harmonic transition-state theory on rev-vdW-DF2 gives the H2O* + O* → 2 OH* reaction on rhodium (211) predosed to 7.5 O per nm² (slab cell with a surface area of 1.07 nm²) (remark: this method missed its lab check on clean surfaces' barriers; the layer rearranges into a higher form than its reference, and a lower one may exist) a log10 of the forward rate constant in s⁻¹ (200 °C, per site at unit coverages) of 11.3, a log10 of the forward rate constant in s⁻¹ (300 °C, per site at unit coverages) of 11.5, a log10 of the forward rate constant in s⁻¹ (400 °C, per site at unit coverages) of 11.5 and a log10 of the backward rate constant in s⁻¹ (300 °C, per site at unit coverages) of 5.8. harmonic transition-state theory on optB88-vdW//rev-vdW-DF2 gives CCCHCHCO* → CCHCHCC* + O* on Ir(100) (remark: the same calculation in rev-vdW-DF2 missed its lab check on barriers) a log10 of the forward rate constant in s⁻¹ (200 °C) of 3.8, a log10 of the forward rate constant in s⁻¹ (300 °C) of 5.3, a log10 of the forward rate constant in s⁻¹ (400 °C) of 6.3 and a log10 of the backward rate constant in s⁻¹ (300 °C, per site at unit coverages) of 7.7.